Calculated properties

CsMnBi in P4/nmm, on the lattice of RbMnBi / r2SCAN / nearest-neighbor distance averaged over all atoms: 3.168 Å / average Cs-site bond length (8 nearest neighbors): 3.853 Å
GeBi2Te4, sheet, -0.8% biaxial strain in its plane / PBEsol / nearest-neighbor distance averaged over all atoms: 2.993 Å / z_max − z_min of the atomic positions: 11.20 Å / shortest Bi–neighbor distance in the first coordination shell: 3.020 Å / maximum distance from Bi to its first-shell neighbors: 3.216 Å
tausonite (SrTiO3), uniaxial [111] strain of +2.4%, laterally clamped / PBEsol / nearest-neighbor distance averaged over all atoms: 2.122 Å / shortest Ti–neighbor distance in the first coordination shell: 1.964 Å / maximum distance from Ti to its first-shell neighbors: 1.964 Å
PdPtCo2O4 in P2/m, +2.25% biaxial strain in the (010) plane, other dimensions held / PBE / nearest-neighbor distance averaged over all atoms: 1.965 Å / shortest Pd–neighbor distance in the first coordination shell: 2.072 Å / maximum distance from Pd to its first-shell neighbors: 2.072 Å
trigonal Cd3S2Se in P3m1, uniaxial [0001] strain of +2%, laterally clamped / PBEsol / nearest-neighbor distance averaged over all atoms: 2.568 Å / shortest Se–neighbor distance in the first coordination shell: 2.622 Å / maximum distance from Se to its first-shell neighbors: 2.661 Å
rhombohedral MgGeSi2O6 in R3, using the MgGeTi2O6 cell parameters / PBE / nearest-neighbor distance averaged over all atoms: 1.946 Å / Si-site bond distance averaged over the first neighbor shell: 1.891 Å
HfZrO4, ultrathin sheet / PBEsol / nearest-neighbor distance averaged over all atoms: 2.091 Å / z_max − z_min of the atomic positions: 1.923 Å / unit-cell edge length a: 3.230 Å / unit cell dimension b: 5.595 Å / average O-site bond length (3 nearest neighbors): 2.098 Å
cubic TiAl2 in Fm-3m, using the PtAl2 cell parameters / PBEsol / nearest-neighbor distance averaged over all atoms: 2.557 Å / average Ti-site bond length (8 nearest neighbors): 2.557 Å
trigonal MgZn3O4 in P3m1, (0001) in-plane biaxial strain of +2.4%, no out-of-plane cell relaxation / PBEsol / nearest-neighbor distance averaged over all atoms: 2.007 Å / shortest O–neighbor distance in the first coordination shell: 1.999 Å / maximum distance from O to its first-shell neighbors: 2.016 Å
InAlGa2As2Bi2 in Pm, +2.4% shear strain between [001] and [010] / PBEsol / nearest-neighbor distance averaged over all atoms: 2.552 Å / shortest Al–neighbor distance in the first coordination shell: 2.474 Å / maximum distance from Al to its first-shell neighbors: 2.735 Å
orthorhombic SiGe7 in Pmm2, strained +0.75% in shear between [100] and [010] / PBE / nearest-neighbor distance averaged over all atoms: 2.465 Å / shortest Si–neighbor distance in the first coordination shell: 2.439 Å / maximum distance from Si to its first-shell neighbors: 2.451 Å
orthorhombic Ba2TiRuO6 in Pmm2, strained +0.75% in shear between [010] and [100] / PBEsol / nearest-neighbor distance averaged over all atoms: 2.141 Å / shortest Ti–neighbor distance in the first coordination shell: 1.961 Å / maximum distance from Ti to its first-shell neighbors: 2.007 Å
trigonal RuMo2Si6 in P-3m1, using the RuCo2Si6 cell parameters / r2SCAN / nearest-neighbor distance averaged over all atoms: 2.307 Å / average Mo-site bond length (8 nearest neighbors): 2.383 Å
tetragonal ZrCd2 in I4/mmm, using the ZrAg2 cell parameters / PBEsol / nearest-neighbor distance averaged over all atoms: 2.877 Å / average Cd-site bond length (10 nearest neighbors): 2.905 Å
trigonal Al2Cu in P-3m1, (0001) in-plane biaxial strain of +2%, no out-of-plane cell relaxation / PBEsol / nearest-neighbor distance averaged over all atoms: 2.562 Å / shortest Al–neighbor distance in the first coordination shell: 2.562 Å / maximum distance from Al to its first-shell neighbors: 2.889 Å
hexagonal Y2InAs3 in P-6m2, using the Y2GaAs3 cell parameters / PBEsol / nearest-neighbor distance averaged over all atoms: 2.823 Å / average In-site bond length (6 nearest neighbors): 2.815 Å
orthorhombic YScAlN3 in Imm2, uniaxial [001] strain of +2.4%, laterally clamped / PBEsol / nearest-neighbor distance averaged over all atoms: 2.172 Å / shortest Y–neighbor distance in the first coordination shell: 2.317 Å / maximum distance from Y to its first-shell neighbors: 2.399 Å
rhombohedral HfZrC2 in R-3m, (0001) in-plane biaxial strain of +3%, no out-of-plane cell relaxation / PBE / nearest-neighbor distance averaged over all atoms: 2.383 Å / shortest Zr–neighbor distance in the first coordination shell: 2.394 Å / maximum distance from Zr to its first-shell neighbors: 2.398 Å
monoclinic Co3PtNi4Si4 in Pm, strained +1.2% in shear between [010] and [100] / PBE / nearest-neighbor distance averaged over all atoms: 2.315 Å / shortest Ni–neighbor distance in the first coordination shell: 2.331 Å / maximum distance from Ni to its first-shell neighbors: 2.782 Å
hexagonal MoVS2Se2 in P-6m2, (0001) in-plane biaxial strain of +1.5%, no out-of-plane cell relaxation / PBE+D3(BJ) / nearest-neighbor distance averaged over all atoms: 2.451 Å / shortest Mo–neighbor distance in the first coordination shell: 2.523 Å / maximum distance from Mo to its first-shell neighbors: 2.523 Å
tetragonal SrRu2As2 in I4/mmm, uniaxial [100] strain of -3%, laterally clamped / PBEsol / nearest-neighbor distance averaged over all atoms: 2.562 Å / shortest Ru–neighbor distance in the first coordination shell: 2.385 Å / maximum distance from Ru to its first-shell neighbors: 2.407 Å
cubic Cu3TaS4 in P-43m, using the Cu3TaSe4 cell parameters / PBE / nearest-neighbor distance averaged over all atoms: 2.361 Å / average S-site bond length (4 nearest neighbors): 2.405 Å
cubic NiSi in P2_13, using the IrSi cell parameters / PBEsol / nearest-neighbor distance averaged over all atoms: 2.366 Å / average Ni-site bond length (13 nearest neighbors): 2.706 Å
Al8P7As in Cm, +2% biaxial strain in the (010) plane, other dimensions held / PBEsol / nearest-neighbor distance averaged over all atoms: 2.346 Å / shortest Al–neighbor distance in the first coordination shell: 2.408 Å / maximum distance from Al to its first-shell neighbors: 2.670 Å